With r²SCAN, we obtain for Ir(NO2)3 (R3, no. 146) a formation energy of -0.34 eV per atom.